First-principles data

compound	symmetry	system	functional	remark	substitution energy [eV]
Ca3Zn4	C2/m	Li substituting for Zn (8-fold site), 1 in 20	r²SCAN+SOC	doubtful: it includes the strain energy of another functional's geometry	0.56
orthorhombic YAlO3	-	Pb_Y center, 1 in 8	HSE06 hybrid DFT	doubtful: it includes the strain energy of another functional's geometry	8.45